Simulation summary

We ran MS-B86bl on InAu2Y3 (P4/mmm) (biaxial ε_∥ = -2%, (100) plane) and found that its N(E) within ~0.2 eV of E_F is 0.583 states/eV per atom, its strain energy per atom is 6.976 meV per atom and its half-trace of the in-plane stress tensor (compression negative) is -2.086 GPa.
We ran HSE06 hybrid DFT on TiPtS3Te (P3m1) and found that its N(E) within ~0.2 eV of E_F is 0.156 states/eV per atom.
When AuLuF6 (R-3) is calculated with rev-vdW-DF2+U+SOC, the N(E) within ~0.2 eV of E_F is 0.859 states/eV per atom.
We ran optB88-vdW on In2AuCu5 (I4/mmm) (in the unit cell of Pd5AuIn2) and found that its N(E) within ~0.2 eV of E_F is 0.325 states/eV per atom.
We ran DFT-LDA on In5Ge (Cmmm) and found that its N(E) within ~0.2 eV of E_F is 0.473 states/eV per atom.
When W2NbC2 (R-3m) is calculated with OFR2, the N(E) within ~0.2 eV of E_F is 0.418 states/eV per atom.
We ran AM05 on NiMo (P4/nmm) (in the unit cell of TaNi) and found that its N(E) within ~0.2 eV of E_F is 1.454 states/eV per atom and its average electron speed at the Fermi level is 2.028 10⁵ m/s.
We ran OFR2 on Mo3Ti5 (Pmm2) and found that its N(E) within ~0.2 eV of E_F is 1.464 states/eV per atom.
When BiAgMg (P6_3mc) is calculated with PBEsol+SOC, the N(E) within ~0.2 eV of E_F is 0.215 states/eV per atom.
When AlRhPt2 (P4/mmm) is calculated with GGA-PBEsol, the N(E) within ~0.2 eV of E_F is 0.650 states/eV per atom, the average electron speed at the Fermi level is 4.986 10⁵ m/s, the arithmetic mean of the Voigt and Reuss shear moduli is 115.3 GPa, the E_Hill is 300.1 GPa, the C11 is 354.9 GPa and the C12 is 217.1 GPa.
We ran TPSS on CrB-type ScSi (Cmcm) (-3% uniaxial strain along [010], other dimensions held) and found that its N(E) within ~0.2 eV of E_F is 0.514 states/eV per atom and its average electron speed at the Fermi level is 4.365 10⁵ m/s.
We ran HSE03+SOC on Cr4TaTi (F-43m) (biaxial ε_∥ = -2%, (110) plane) and found that its N(E) within ~0.2 eV of E_F is 0.449 states/eV per atom, its strain energy per atom is 12.61 meV per atom and its half-trace of the in-plane stress tensor (compression negative) is -7.988 GPa.
We ran LAK on AgCuSb (F-43m) and found that its N(E) within ~0.2 eV of E_F is 0.370 states/eV per atom and its average electron speed at the Fermi level is 9.325 10⁵ m/s.
When NiRhSb (P4/nmm) is calculated with DFT-LDA, the N(E) within ~0.2 eV of E_F is 0.175 states/eV per atom.
We ran r2SCAN+rVV10+SOC on PtPdH6 (R-3) and found that its N(E) within ~0.2 eV of E_F is 0.130 states/eV per atom.
When IrCaGe2 (R-3m) is calculated with HSE06 hybrid DFT, the N(E) within ~0.2 eV of E_F is 0.474 states/eV per atom, the average electron speed at the Fermi level is 5.005 10⁵ m/s, the arithmetic mean of the Voigt and Reuss shear moduli is 29.42 GPa, the E_Hill is 79.43 GPa, the C11 is 195.8 GPa and the C12 is 112.8 GPa.
We ran MGGAC on RuLaBaO4 (I4mm) and found that its N(E) within ~0.2 eV of E_F is 0.264 states/eV per atom, its spin polarization near the Fermi level is -97.63 % and its largest local magnetic moment (spin contribution) is 0.761 μ_B.
When AlNb (P2_1/m) is calculated with HSE06 hybrid DFT, the N(E) within ~0.2 eV of E_F is 0.368 states/eV per atom and the average electron speed at the Fermi level is 5.749 10⁵ m/s.
We ran r2SCAN meta-GGA on PdAu5 (R32) and found that its N(E) within ~0.2 eV of E_F is 0.292 states/eV per atom.
When Ni5Cr (P-62m) is calculated with PBEsol+SOC, the N(E) within ~0.2 eV of E_F is 1.613 states/eV per atom, the largest local magnetic moment (spin contribution) is 0.988 μ_B and the largest absolute orbital contribution to an atom's magnetic moment is 0.008 μ_B.
We ran OFR2 on SbGa3P3As (R3m) and found that its N(E) within ~0.2 eV of E_F is 0.339 states/eV per atom.
We ran SCAN+rVV10 on CaPtTe (I41md) and found that its N(E) within ~0.2 eV of E_F is 0.283 states/eV per atom.
We ran DFT-LDA on Mg3TiAg4 (P4/mmm) and found that its N(E) within ~0.2 eV of E_F is 0.603 states/eV per atom.
When BiPdCa (F-43m) is calculated with HSE06 hybrid DFT, the N(E) within ~0.2 eV of E_F is 0.548 states/eV per atom and the average electron speed at the Fermi level is 6.269 10⁵ m/s.
When La2Co3Ge (R-3m) (on the lattice of La2Rh3Ge) is calculated with r2SCAN meta-GGA, the N(E) within ~0.2 eV of E_F is 0.797 states/eV per atom.
We ran GGA-PBEsol on NiFeMn2 (Pmm2) and found that its N(E) within ~0.2 eV of E_F is 1.157 states/eV per atom, its average electron speed at the Fermi level is 2.195 10⁵ m/s, its arithmetic mean of the Voigt and Reuss shear moduli is 152.3 GPa, its E_Hill is 390.6 GPa, its ν_VRH is 0.282 and its longitudinal sound velocity v_l (polycrystalline) is 7.397 km/s.
When CuHf3 (P4/mmm) (in the unit cell of Hf3Pd) is calculated with LAK, the N(E) within ~0.2 eV of E_F is 0.955 states/eV per atom and the average electron speed at the Fermi level is 2.118 10⁵ m/s.
When molybdenum diarsenide (C2/m) ([001] axis strained uniaxially by +3%) is calculated with r2SCAN meta-GGA, the N(E) within ~0.2 eV of E_F is 0.270 states/eV per atom, the strain energy per atom is 9.934 meV per atom and the uniaxial stress (tension positive) is 6.503 GPa.
We ran rVV10 on AlIr2Ti (Fm-3m) (in the unit cell of TiCo2Al) and found that its N(E) within ~0.2 eV of E_F is 1.129 states/eV per atom and its average electron speed at the Fermi level is 2.361 10⁵ m/s.
We ran WC on V4ZnAlC2 (P-6m2) (on the lattice of V4AuAlC2) and found that its N(E) within ~0.2 eV of E_F is 0.585 states/eV per atom.
We ran HSE06 hybrid DFT on Nb (Fd-3m) and found that its N(E) within ~0.2 eV of E_F is 0.646 states/eV per atom.
When InZnTi4O2 (P-6m2) (biaxial ε_∥ = +2.4%, (10-10) plane) is calculated with rev-vdW-DF2, the N(E) within ~0.2 eV of E_F is 0.708 states/eV per atom, the strain energy per atom is 11.11 meV per atom and the half-trace of the in-plane stress tensor (compression negative) is 5.625 GPa.